formula; space group; functional; magnetic moment [μ_B/atom]
NaLaVO4; P4/nmm; r2SCAN; 0.0
Cs3Se2S; P-62m; r²SCAN+rVV10; 0.0